First-principles data

V<sub>4</sub>Mo [R-3m, no. 166], (0001) surface plane, 4.3 Å thick
functional: r2SCAN+SOC
D(E) averaged from about 0.2 eV below to about 0.2 eV above E<sub>F</sub>: 1.114 states/eV per atom

LaAuZn<sub>2</sub> [Cmcm, no. 63], (001) surface plane, 13.5 Å thick
functional: r²SCAN
D(E) averaged from about 0.2 eV below to about 0.2 eV above E<sub>F</sub>: 0.663 states/eV per atom

Hf<sub>2</sub>IrPd, slab model of the (001) surface, ca. 9 Å thick, in the ordered crystal's own setting
functional: BEEF-vdW
D(E) averaged from about 0.2 eV below to about 0.2 eV above E<sub>F</sub>: 0.700 states/eV per atom

SnCoGe [F-43m], (110) surface, 18.7 Å film
functional: rMS-RPBEl
remark: doubtful: the k-mesh, or the interpolation on it, may be too coarse
D(E) averaged from about 0.2 eV below to about 0.2 eV above E<sub>F</sub>: 0.586 states/eV per atom

Cr<sub>8</sub>Rh [I4/mmm, no. 139], (101) surface plane, 10.8 Å thick
functional: LDA
D(E) averaged from about 0.2 eV below to about 0.2 eV above E<sub>F</sub>: 1.167 states/eV per atom

SrRhAs [P6<sub>3</sub>/mmc, no. 194]
functional: r2SCAN+SOC
D(E) averaged from about 0.2 eV below to about 0.2 eV above E<sub>F</sub>: 0.850 states/eV per atom

Ca<sub>3</sub>AuIn<sub>3</sub>Ge<sub>2</sub> [P-62m, no. 189], (10-10) surface plane, 19.0 Å thick
functional: r2SCAN+SOC
D(E) averaged from about 0.2 eV below to about 0.2 eV above E<sub>F</sub>: 0.282 states/eV per atom

ZrZn2Sb [I-4m2]
functional: GGA-PBEsol
D(E) averaged from about 0.2 eV below to about 0.2 eV above E<sub>F</sub>: 0.374 states/eV per atom
average v<sub>F</sub>: 5.104 10⁵ m/s
VRH shear modulus G: 67.12 GPa
Young's modulus (Voigt–Reuss–Hill average): 166.1 GPa
elastic constant C<sub>11</sub>: 162.4 GPa
elastic constant C<sub>12</sub>: 96.86 GPa

HfTiNi<sub>2</sub> [P2<sub>1</sub>/m, no. 11], (010) surface plane, 4.0 Å thick
functional: GGA-PBEsol
D(E) averaged from about 0.2 eV below to about 0.2 eV above E<sub>F</sub>: 1.063 states/eV per atom

InBNP [Cm, no. 8]
functional: GGA-PBEsol
D(E) averaged from about 0.2 eV below to about 0.2 eV above E<sub>F</sub>: 0.253 states/eV per atom

Ti<sub>4</sub>AlC<sub>2</sub>S [P-6m2, no. 187]
functional: r²SCAN
D(E) averaged from about 0.2 eV below to about 0.2 eV above E<sub>F</sub>: 0.269 states/eV per atom

LaYAsSb [R3m, no. 160], (11-20) surface plane, 8.6 Å thick
functional: GGA-PBEsol
D(E) averaged from about 0.2 eV below to about 0.2 eV above E<sub>F</sub>: 0.236 states/eV per atom

La<sub>3</sub>Ir<sub>3</sub>Ga<sub>2</sub> [Cmcm, no. 63], (010) surface plane, 11.8 Å thick
functional: GGA-PBEsol
D(E) averaged from about 0.2 eV below to about 0.2 eV above E<sub>F</sub>: 0.558 states/eV per atom

Sc<sub>4</sub>TiIr<sub>5</sub> [P4/mmm, no. 123]
functional: HSE
remark: doubtful
D(E) averaged from about 0.2 eV below to about 0.2 eV above E<sub>F</sub>: 0.295 states/eV per atom

BaAg<sub>2</sub>Sn<sub>2</sub> [I4/mmm, no. 139], (100) surface plane, 9.6 Å thick
functional: PBEsol+D3(BJ)
D(E) averaged from about 0.2 eV below to about 0.2 eV above E<sub>F</sub>: 0.467 states/eV per atom

TiNbSi4 [C2/m], (100) surface, 6.8 Å film
functional: r²SCAN
D(E) averaged from about 0.2 eV below to about 0.2 eV above E<sub>F</sub>: 0.489 states/eV per atom

LaPtRhGe2 [P4/nmm], (100) surface, 4.3 Å film
functional: HSE
remark: doubtful
D(E) averaged from about 0.2 eV below to about 0.2 eV above E<sub>F</sub>: 0.594 states/eV per atom

Sc<sub>4</sub>Ir<sub>3</sub> [R-3m, no. 166]
functional: mBEEF
D(E) averaged from about 0.2 eV below to about 0.2 eV above E<sub>F</sub>: 0.602 states/eV per atom

PtNb<sub>2</sub>Te<sub>6</sub> [C2/m, no. 12], 2D form, 1-layer slab
functional: HSE
D(E) averaged from about 0.2 eV below to about 0.2 eV above E<sub>F</sub>: 0.187 states/eV per atom

TaRu<sub>3</sub>Si<sub>2</sub> [P4/mmm, no. 123]
functional: EV93
D(E) averaged from about 0.2 eV below to about 0.2 eV above E<sub>F</sub>: 0.521 states/eV per atom

Sc<sub>2</sub>CoAs [Amm2, no. 38]
functional: HSE
D(E) averaged from about 0.2 eV below to about 0.2 eV above E<sub>F</sub>: 0.188 states/eV per atom
average v<sub>F</sub>: 2.575 10⁵ m/s

LuAgSn, slab model of the (10-10) surface, about 8 Å thick, with lithium in place of the outermost silver
functional: HSE
D(E) averaged from about 0.2 eV below to about 0.2 eV above E<sub>F</sub>: 0.487 states/eV per atom

Nb<sub>4</sub>Sn<sub>3</sub> [I4/mmm, no. 139]
functional: HISS
D(E) averaged from about 0.2 eV below to about 0.2 eV above E<sub>F</sub>: 0.422 states/eV per atom

VPd [P4/nmm, no. 129], (001) surface plane, 17.8 Å thick
functional: LDA
D(E) averaged from about 0.2 eV below to about 0.2 eV above E<sub>F</sub>: 1.281 states/eV per atom